Relaxed structures from a DFT study of C on P's site at the P core of the 90° Shockley partial in InP (F-43m)

They can include metastable forms and reference structures, such as a clean host or a free molecule. Learned potentials proposed many of the starting structures, and made any amorphous part.

The defect in the dipole's cell (CIn288P287, charge +1), relaxed in r2SCAN:
576
Lattice="20.4103 -20.5032 0.021 22.9027 20.5032 -0.0398 0 0 16.707" pbc="T T T"
P 11.417 -10.682 0.022
P 21.142 -7.262 0
In 8.95 -6.396 0.019
In 30.715 -6.4 0.007
P 8.857 -3.833 0.023
In 3.965 -2.989 0.006
In 18.936 -2.992 -0.005
P 3.579 -0.44 0.04
P 36.881 2.931 -0.009
P 22.069 2.987 -0.013
P 15.006 3.115 -0.009
In 17.386 3.915 -0.002
In 24.493 3.858 -0.015
P 31.882 6.344 0.036
P 24.598 6.414 -0.007
P 17.441 6.453 0.004
In 34.304 7.233 -0.009
In 19.836 7.289 -0.005
In 27.022 7.253 -0.001
P 19.841 9.837 0.001
P 27.052 9.817 -0.007
In 15.036 10.647 0.029
In 22.238 10.694 -0.011
In 29.471 10.667 0.006
P 29.439 13.235 -0.015
P 22.184 13.252 -0.019
In 17.384 14.035 -0.011
In 24.588 14.1 -0.023
In 8.169 0.443 0.084
In 31.863 3.759 0.105
P 15.001 13.187 0.082
In 14.544 0.605 0.197
In 33.162 -3.112 0.261
P 33.927 -0.633 0.891
In 12.058 0.612 1.469
P 36 -0.632 1.737
P 12.761 -3.734 1.936
In 12.674 -6.319 2.032
P 30.04 -0.502 2.002
In 25.392 0.437 1.986
In 40.862 0.443 2.032
P 11.427 3.05 2.024
In 6.738 3.915 2.047
In 13.784 3.973 2.044
In 9.056 7.313 2.035
P 20.832 16.644 2.048
In 23.22 17.508 2.044
P 22.869 20.059 2.037
P 17.632 -17.512 2.086
In 20.039 -16.651 2.092
P 19.917 -14.097 2.091
P 27.081 -14.049 2.071
In 15.029 -13.277 2.097
In 22.32 -13.239 2.09
P 15.039 -10.694 2.092
P 22.288 -10.683 2.087
P 29.445 -10.658 2.077
In 31.855 -9.87 2.084
In 10.214 -9.785 2.115
In 17.466 -9.83 2.093
In 24.686 -9.815 2.087
P 17.521 -7.261 2.096
P 24.723 -7.263 2.085
P 31.837 -7.34 2.089
P 10.234 -7.193 2.103
In 19.951 -6.408 2.09
In 27.126 -6.416 2.077
P 27.229 -3.861 2.075
P 5.221 -3.828 2.105
P 20.11 -3.846 2.091
In 36.502 -3.146 2.091
In 22.545 -2.974 2.072
In 29.632 -3.048 2.064
In 7.641 -2.935 2.144
In 15.288 -2.934 2.058
P 15.907 -0.442 2.104
P 22.942 -0.43 2.053
In 4.776 0.434 2.136
In 18.283 0.431 2.097
P 4.388 2.976 2.072
P 18.509 2.985 2.081
P 25.707 2.986 2.062
In 35.541 3.708 2.077
In 28.17 3.802 2.068
In 20.907 3.857 2.082
P 35.508 6.308 2.068
P 21.005 6.412 2.084
P 28.243 6.375 2.08
P 13.836 6.501 2.076
In 30.676 7.221 2.129
In 16.246 7.282 2.09
In 23.409 7.277 2.083
P 16.242 9.821 2.111
P 23.436 9.836 2.081
P 30.705 9.807 2.094
In 18.634 10.672 2.089
In 25.848 10.686 2.081
P 18.583 13.222 2.087
P 25.811 13.251 2.07
In 20.969 14.088 2.072
In 28.225 14.111 2.076
In 34.221 -6.532 2.219
P 33.032 2.873 2.246
P 7.228 -0.393 2.27
P 34.153 -3.998 2.396
In 32.349 0.398 2.64
P 12.332 -0.431 3.838
P 39.573 -0.438 4.049
In 28.832 0.41 4.046
In 37.082 0.42 3.985
In 11.637 -2.898 4.085
P 26.438 -0.44 4.134
P 14.922 2.989 4.112
P 36.852 2.965 4.147
P 7.875 3.106 4.143
In 39.29 3.832 4.128
In 10.252 3.972 4.106
P 10.254 6.503 4.119
P 24.435 16.644 4.139
In 19.632 17.523 4.129
P 21.232 -17.522 4.182
In 23.624 -16.656 4.186
P 16.279 -14.11 4.179
P 23.508 -14.105 4.18
In 18.698 -13.25 4.178
In 25.896 -13.236 4.176
P 11.422 -10.692 4.194
P 18.679 -10.689 4.177
P 25.855 -10.69 4.176
In 28.249 -9.851 4.171
In 13.835 -9.783 4.172
In 21.093 -9.831 4.176
P 21.143 -7.272 4.175
P 28.247 -7.317 4.175
P 13.866 -7.194 4.151
In 30.66 -6.574 4.187
In 16.316 -6.375 4.18
In 23.553 -6.403 4.173
In 9.028 -6.26 4.19
P 30.625 -4.055 4.175
P 37.697 -3.901 4.198
P 16.441 -3.807 4.186
P 23.693 -3.847 4.169
P 9.067 -3.647 4.194
In 3.934 -2.999 4.182
In 18.918 -2.976 4.178
In 26.104 -2.988 4.167
P 3.557 -0.452 4.186
P 19.36 -0.44 4.224
In 1.144 0.431 4.156
In 14.717 0.421 4.166
In 21.799 0.432 4.175
P 29.356 2.934 4.187
P 22.084 2.984 4.166
In 17.315 3.847 4.153
In 24.509 3.848 4.157
P 31.879 6.338 4.242
P 17.406 6.399 4.176
P 24.614 6.412 4.165
In 34.308 7.22 4.163
In 12.649 7.321 4.163
In 19.805 7.258 4.168
In 27.039 7.261 4.168
P 19.824 9.811 4.173
P 27.08 9.835 4.164
P 12.636 9.851 4.173
In 15.049 10.629 4.208
In 22.222 10.677 4.168
In 29.5 10.714 4.173
P 22.173 13.235 4.16
P 29.508 13.301 4.156
In 17.392 14.049 4.184
In 24.575 14.087 4.155
In 31.851 3.754 4.333
P 15.025 13.162 4.262
In 8.352 0.593 4.383
In 32.919 -3.129 4.481
P 32.252 -0.639 5.126
In 10.861 0.625 5.6
P 30.178 -0.638 5.962
P 36.126 -0.504 6.134
In 40.818 0.429 6.145
P 18.472 2.979 6.25
P 11.427 3.061 6.164
In 20.89 3.843 6.247
In 13.802 3.908 6.184
P 13.827 6.451 6.241
In 9.061 7.307 6.217
In 23.403 7.263 6.25
In 25.844 10.672 6.249
P 25.803 13.235 6.24
In 20.969 14.093 6.246
In 28.217 14.091 6.236
P 20.828 16.652 6.225
In 23.216 17.516 6.225
P 22.855 20.068 6.193
P 17.605 -17.521 6.262
In 20.02 -16.662 6.268
P 19.905 -14.105 6.271
P 27.085 -14.057 6.276
In 15.072 -13.232 6.268
In 22.311 -13.248 6.27
P 15.055 -10.662 6.257
P 22.28 -10.691 6.268
P 29.448 -10.66 6.262
In 31.852 -9.851 6.291
In 10.215 -9.788 6.28
In 17.482 -9.819 6.264
In 24.678 -9.824 6.264
P 17.532 -7.256 6.257
P 24.712 -7.274 6.266
P 31.839 -7.319 6.3
P 10.231 -7.195 6.274
In 19.96 -6.407 6.264
In 27.117 -6.444 6.276
In 12.67 -6.324 6.26
P 5.206 -3.853 6.258
P 27.197 -3.894 6.27
P 20.118 -3.849 6.262
P 12.74 -3.732 6.262
In 29.597 -3.133 6.288
In 36.498 -3.052 6.275
In 22.554 -2.983 6.272
In 7.615 -2.944 6.255
In 15.245 -2.944 6.293
P 7.035 -0.443 6.335
P 22.939 -0.439 6.273
In 4.652 0.43 6.304
In 18.136 0.436 6.292
In 25.359 0.448 6.26
P 4.391 2.982 6.259
P 25.686 2.994 6.259
In 28.136 3.827 6.258
In 35.637 3.831 6.279
In 6.752 3.904 6.252
P 20.994 6.401 6.255
P 28.233 6.393 6.267
P 35.558 6.394 6.253
In 30.663 7.247 6.307
In 16.231 7.264 6.262
P 16.238 9.805 6.296
P 23.431 9.823 6.253
P 30.699 9.825 6.269
In 18.632 10.655 6.263
P 18.59 13.204 6.264
In 34.233 -6.521 6.366
P 15.656 -0.396 6.382
P 33.219 2.929 6.432
P 34.181 -3.981 6.482
In 33.84 0.448 6.829
P 10.701 -0.423 8.022
In 29.153 0.384 8.242
In 37.359 0.395 8.171
In 10.288 3.947 8.244
In 28.277 -9.793 8.349
P 13.891 -7.237 8.33
P 16.477 -3.846 8.348
In 11.293 -2.935 8.264
P 39.751 -0.456 8.28
P 26.646 -0.437 8.271
In 21.746 0.438 8.339
P 29.395 2.94 8.325
P 36.88 2.93 8.348
P 7.95 2.997 8.318
P 22.058 2.985 8.343
P 14.945 3.144 8.328
In 39.291 3.846 8.325
In 17.368 3.898 8.34
In 24.486 3.858 8.342
P 24.594 6.414 8.346
P 10.255 6.478 8.302
In 34.304 7.234 8.346
In 12.651 7.303 8.329
In 19.824 7.278 8.345
P 27.053 9.818 8.345
In 22.233 10.688 8.341
P 22.181 13.246 8.335
P 29.445 13.241 8.334
In 17.386 14.032 8.349
In 24.585 14.095 8.328
P 24.456 16.654 8.311
In 19.626 17.489 8.323
P 21.228 -17.522 8.357
In 23.62 -16.652 8.361
P 16.283 -14.096 8.361
P 23.516 -14.097 8.359
In 18.701 -13.24 8.361
In 25.896 -13.193 8.351
P 11.417 -10.681 8.373
P 18.679 -10.678 8.358
P 25.878 -10.649 8.353
In 13.841 -9.814 8.352
In 21.095 -9.823 8.357
P 21.144 -7.262 8.356
P 28.309 -7.249 8.365
In 8.956 -6.382 8.363
In 16.334 -6.409 8.35
In 23.558 -6.395 8.358
In 30.718 -6.407 8.389
P 37.678 -3.926 8.36
P 8.868 -3.814 8.358
P 23.732 -3.837 8.362
P 30.753 -3.85 8.447
In 3.962 -2.991 8.353
In 18.931 -2.997 8.35
In 26.162 -2.972 8.385
P 19.32 -0.453 8.356
P 3.545 -0.449 8.41
In 1.111 0.427 8.352
In 8.257 0.44 8.371
P 31.882 6.344 8.391
P 17.423 6.438 8.354
In 27.02 7.254 8.352
P 12.633 9.837 8.36
P 19.835 9.828 8.354
In 15.038 10.643 8.384
In 29.473 10.672 8.358
P 15.003 13.182 8.439
In 14.638 0.64 8.486
In 31.867 3.759 8.472
In 33.167 -3.106 8.648
P 33.926 -0.623 9.26
In 11.916 0.664 9.945
P 36.002 -0.635 10.092
P 12.733 -3.737 10.302
P 17.631 -17.51 10.442
In 20.038 -16.648 10.447
P 19.917 -14.095 10.446
P 27.092 -14.055 10.427
In 22.32 -13.236 10.444
P 15.037 -10.694 10.446
P 22.292 -10.682 10.442
P 29.45 -10.654 10.434
In 17.464 -9.832 10.447
In 24.692 -9.814 10.446
P 24.727 -7.265 10.442
In 19.948 -6.412 10.444
In 12.666 -6.33 10.39
P 20.101 -3.85 10.447
In 15.254 -2.976 10.413
In 22.533 -2.976 10.43
P 30.072 -0.59 10.391
P 22.931 -0.432 10.411
In 25.386 0.435 10.351
In 40.853 0.444 10.393
P 4.41 2.98 10.424
P 18.476 2.984 10.435
P 25.702 2.985 10.416
P 11.425 3.114 10.36
In 35.538 3.708 10.434
In 28.165 3.807 10.428
In 6.765 3.908 10.376
In 20.889 3.852 10.433
In 13.797 3.997 10.425
P 35.508 6.308 10.421
P 20.993 6.407 10.437
P 28.239 6.379 10.434
P 13.836 6.514 10.436
In 9.063 7.318 10.384
In 16.251 7.285 10.447
In 23.4 7.274 10.435
P 23.432 9.834 10.433
P 30.702 9.807 10.447
In 18.636 10.67 10.444
In 25.845 10.686 10.432
P 18.584 13.218 10.445
P 25.811 13.251 10.421
In 20.969 14.085 10.427
In 28.226 14.11 10.425
P 20.839 16.641 10.409
In 23.225 17.507 10.399
P 22.856 20.056 10.4
In 15.028 -13.277 10.451
In 10.212 -9.788 10.466
In 31.842 -9.817 10.465
P 17.518 -7.262 10.451
P 31.806 -7.287 10.503
P 10.227 -7.196 10.451
In 27.126 -6.409 10.461
P 27.306 -3.865 10.462
P 5.225 -3.826 10.453
In 36.479 -3.15 10.467
In 7.647 -2.95 10.48
P 15.769 -0.447 10.492
In 4.784 0.436 10.464
In 18.204 0.438 10.451
In 30.674 7.221 10.483
P 16.243 9.822 10.468
In 34.205 -6.527 10.563
P 7.267 -0.395 10.56
P 33.036 2.865 10.605
In 29.78 -3.195 10.74
P 34.131 -4.002 10.781
In 32.342 0.391 11.028
P 12.214 -0.427 12.275
In 37.076 0.42 12.338
P 39.567 -0.438 12.408
In 28.843 0.401 12.384
P 21.244 -17.516 12.532
In 23.636 -16.643 12.532
P 16.278 -14.11 12.532
P 23.521 -14.092 12.532
In 18.696 -13.251 12.532
In 25.91 -13.217 12.526
P 11.42 -10.693 12.547
P 18.678 -10.69 12.53
P 25.885 -10.668 12.529
In 13.833 -9.786 12.526
In 21.092 -9.833 12.529
In 28.281 -9.797 12.524
P 21.14 -7.275 12.527
P 28.316 -7.263 12.53
P 13.862 -7.196 12.508
In 16.313 -6.379 12.534
In 23.548 -6.406 12.524
In 9.021 -6.286 12.546
In 30.66 -6.213 12.541
P 23.686 -3.851 12.519
P 16.428 -3.806 12.54
P 9.044 -3.67 12.546
In 3.943 -3.001 12.534
In 18.904 -2.978 12.528
In 26.102 -3.011 12.51
In 11.594 -2.946 12.457
P 3.57 -0.451 12.519
P 26.444 -0.455 12.48
In 1.15 0.436 12.502
In 21.762 0.433 12.515
P 29.355 2.931 12.536
P 14.908 3.002 12.49
P 22.071 2.983 12.514
P 36.852 2.965 12.501
P 7.911 3.13 12.506
In 17.317 3.849 12.527
In 24.499 3.848 12.506
In 39.289 3.832 12.482
In 10.29 3.996 12.481
P 17.403 6.4 12.535
P 24.608 6.412 12.516
P 10.259 6.518 12.477
In 34.307 7.219 12.516
In 12.655 7.337 12.528
In 19.805 7.256 12.527
In 27.032 7.264 12.519
P 19.826 9.809 12.529
P 27.074 9.837 12.516
P 12.637 9.864 12.529
In 22.223 10.676 12.522
In 29.496 10.709 12.527
P 22.176 13.234 12.514
P 29.5 13.296 12.51
In 17.381 14.045 12.538
In 24.577 14.088 12.508
P 24.444 16.646 12.492
In 19.631 17.524 12.483
C 30.67 -4.027 12.561
P 37.7 -3.904 12.553
P 19.306 -0.436 12.565
In 14.65 0.453 12.595
P 31.877 6.338 12.594
In 15.049 10.642 12.564
P 15.013 13.171 12.614
In 8.25 0.624 12.689
In 31.848 3.754 12.683
In 32.687 -3.264 12.813
P 32.232 -0.688 13.481
In 10.947 0.64 14.186
P 30.154 -0.688 14.291
In 29.677 -3.256 14.351
P 36.12 -0.5 14.487
In 40.822 0.429 14.497
P 22.864 20.071 14.541
P 17.608 -17.52 14.613
In 20.023 -16.662 14.617
P 19.906 -14.106 14.622
P 27.091 -14.05 14.626
In 15.069 -13.235 14.621
In 22.311 -13.247 14.621
P 15.054 -10.666 14.61
P 22.282 -10.692 14.619
P 29.453 -10.65 14.614
In 10.215 -9.791 14.635
In 17.479 -9.821 14.616
In 24.68 -9.824 14.61
In 31.84 -9.792 14.621
P 17.53 -7.258 14.609
P 24.708 -7.276 14.615
P 31.813 -7.261 14.6
P 10.23 -7.198 14.633
In 19.957 -6.409 14.613
In 27.11 -6.443 14.599
In 12.669 -6.325 14.619
P 20.107 -3.851 14.606
P 27.235 -3.901 14.593
P 5.208 -3.85 14.616
P 12.737 -3.728 14.623
In 36.458 -3.052 14.602
In 7.627 -2.971 14.622
In 22.538 -2.981 14.61
P 22.93 -0.438 14.6
In 4.662 0.443 14.624
In 25.352 0.448 14.586
P 4.397 2.992 14.605
P 18.479 2.978 14.611
P 25.683 2.995 14.603
P 11.425 3.097 14.558
In 20.892 3.843 14.603
In 28.131 3.836 14.597
In 35.631 3.826 14.631
In 6.758 3.913 14.632
In 13.84 3.905 14.604
P 13.829 6.448 14.598
P 20.997 6.402 14.611
P 28.229 6.4 14.615
P 35.556 6.39 14.606
In 9.066 7.318 14.581
In 16.233 7.268 14.627
In 23.405 7.264 14.605
P 16.239 9.809 14.649
P 23.433 9.825 14.608
P 30.699 9.825 14.622
In 18.634 10.656 14.618
In 25.846 10.674 14.605
P 18.591 13.205 14.615
P 25.805 13.238 14.595
In 20.969 14.094 14.598
In 28.218 14.091 14.595
P 20.834 16.654 14.575
In 23.221 17.519 14.577
In 34.216 -6.508 14.725
In 15.248 -2.926 14.652
P 7.07 -0.448 14.674
In 18.107 0.436 14.658
In 30.661 7.247 14.658
P 34.139 -3.971 14.785
P 15.633 -0.38 14.768
P 33.215 2.919 14.779
In 33.818 0.427 15.155
P 10.532 -0.472 16.449
In 29.138 0.394 16.511
In 37.356 0.396 16.519
In 11.279 -2.953 16.626
P 39.75 -0.455 16.63
P 26.633 -0.433 16.607
P 21.228 -17.524 16.706
In 23.617 -16.652 16.715
P 16.283 -14.097 16.714
P 23.515 -14.097 16.708
In 18.701 -13.241 16.713
In 25.894 -13.189 16.702
P 18.678 -10.679 16.709
P 25.877 -10.646 16.702
In 13.842 -9.815 16.705
In 21.094 -9.822 16.707
In 28.277 -9.791 16.699
P 13.895 -7.24 16.682
P 28.308 -7.247 16.7
In 16.336 -6.404 16.702
In 23.554 -6.395 16.703
P 37.669 -3.923 16.683
P 16.484 -3.846 16.696
P 23.72 -3.835 16.693
P 30.752 -3.841 16.651
In 26.146 -2.967 16.671
P 19.354 -0.455 16.687
In 1.133 0.427 16.694
In 21.766 0.439 16.677
P 29.39 2.948 16.66
P 7.933 3.003 16.694
In 39.293 3.846 16.676
In 10.28 3.943 16.672
P 10.253 6.476 16.661
In 12.65 7.303 16.682
P 12.633 9.838 16.674
P 24.459 16.659 16.665
In 19.619 17.49 16.665
